Q: What does self-consistent phonons (a learned potential corrected by r2SCAN, on DFT's structure as the potential relaxed it when warm) give for PrCd2 (P6/mmm)?
A: The SCPH atomic volume at 100 K using an r2SCAN-corrected potential is 26.33 Å^3/atom and the anharmonicity score σ^A at 100 K from SCPH using an r2SCAN-corrected MLIP is 0.16.